Calculated properties

Within DFT (PBEsol), interstitial B in InGaZnO4 (P2/m) (with its cations ordered, in the lowest form on its migration path) (remark: a rival form or path lies close; not checked against measurements) is found to have a lowest principal value of the elastic dipole (positive if it expands the crystal) (charge +3, Fermi level at the valence band top) of 6.4 eV, a middle principal value of the elastic dipole (positive if it expands the crystal) (charge +3, Fermi level at the valence band top) of 13.0 eV and a highest principal value of the elastic dipole (positive if it expands the crystal) (charge +3, Fermi level at the valence band top) of 33.1 eV.